{"compound": "Hf1 N5 Ti3", "space_group": "Cmcm, orthorhombic", "method": "r2SCAN", "net spin moment [μ_B/atom]": 0.00}
{"compound": "As2 O7 Si2", "space_group": "Fdd2, orthorhombic", "method": "r2SCAN", "net spin moment [μ_B/atom]": 0.00}
{"compound": "Ba1 O1 Se1 Zn1", "space_group": "R3m, rhombohedral", "method": "rev-vdW-DF2", "net spin moment [μ_B/atom]": 0.00}
{"compound": "Au12 Re3 Ta8 W1", "space_group": "Pm, monoclinic", "method": "r2SCAN", "net spin moment [μ_B/atom]": 0.00}
{"compound": "As1 In4 P3", "space_group": "Pmn2_1, orthorhombic", "method": "r2SCAN+rVV10", "net spin moment [μ_B/atom]": 0.00}
{"compound": "Ca1 Mg1 N1", "space_group": "R-3m, rhombohedral", "method": "r2SCAN", "net spin moment [μ_B/atom]": 0.00}
{"compound": "Al1 As7", "space_group": "P2_12_12_1, orthorhombic", "method": "r2SCAN+rVV10", "net spin moment [μ_B/atom]": 0.00}
{"compound": "Ag1 Ba1 H1 Se1", "space_group": "P4/nmm, tetragonal", "method": "r2SCAN", "net spin moment [μ_B/atom]": 0.00}
{"compound": "Fe6 Ge1 Sb4 Ta5", "space_group": "P1, triclinic", "method": "r2SCAN", "net spin moment [μ_B/atom]": 0.00}
{"compound": "Pd2 Pt1", "space_group": "P-3m1, trigonal", "method": "optB86b-vdW", "net spin moment [μ_B/atom]": 0.00}
{"compound": "Al3 Ca2 Si5", "space_group": "Pm, monoclinic", "method": "r2SCAN", "net spin moment [μ_B/atom]": 0.00}
{"compound": "Re1 Ta1", "space_group": "Pm-3m, cubic", "method": "r2SCAN", "net spin moment [μ_B/atom]": 0.00}
{"compound": "Mo1 Si1 Tc2", "space_group": "P4/mmm, tetragonal", "method": "PBEsol", "net spin moment [μ_B/atom]": 0.00}
{"compound": "Bi3 In1 Sb6", "space_group": "R-3m, rhombohedral", "method": "r2SCAN+rVV10", "net spin moment [μ_B/atom]": 0.00}
{"compound": "Hg1 Mg4 S5", "space_group": "R3m, rhombohedral", "method": "r2SCAN", "net spin moment [μ_B/atom]": 0.00}
{"compound": "Cu2GeO3", "space_group": "Cmc21", "method": "PBEsol", "net spin moment [μ_B/atom]": 0.00}